Task: estimate the PBE0-D3(BJ)//ωB97X-D3(BJ) result for the gas-phase dissociation MoCl3(NCMe) → MoCl3 + MeCN (NCMe: acetonitrile) (remark: not checked against measurements).
Answer: bond dissociation energy D_0 0.81 eV